Within G0W0 with the Bethe-Salpeter equation (from r2SCAN), double perovskite Sr2AlTaO6 (space group Fm-3m) is found to have a theoretical E_g^opt (G0W0+BSE) of 5.14 eV, a G0W0-BSE energy of the first direct exciton of 5.14 eV and a theoretical exciton binding energy included in the optical gap of 0.84 eV.

Within r2SCAN+rVV10, HgCdBe2Te4 (space group I-4) is found to have a magnetization M of 0.00 μB per atom.

the V-W-Pb compound V3W2Pb2 (space group I4/mmm) was studied in r2SCAN, where its volume equals 18.9 Å³ per atom.

TbIrSe3 (space group Cmcm) was studied in r2SCAN+rVV10, where its ΔE_f equals -1.24 eV atom⁻¹.

A (0001)-oriented surface of BiAlTeO6 (space group P-31c) was studied in r2SCAN, where its E_surf equals 0.83 J/m^2.

A (100)-oriented surface of Y-Mn-Al compound Y2Mn3Al9 (space group Cmcm) was studied in r2SCAN, where its E_surf equals 1.41 J/m^2.

Within HSE06+D3, Cs8Li4Ga3AlAs8 (space group C2) is found to have a theoretical band gap in the presence of spin-orbit coupling of 1.72 eV, a ρ_calc of 4.97 g cm⁻³ and a formation energy with respect to competing phases of 0 meV atom⁻¹.

Within G0W0@r2SCAN, Sr4Nd4Ga3AlO16 (space group P1) (against: CdTe) (remark: 4f levels left out) is found to have a theoretical QP gap at the G0W0 level of 6.00 eV.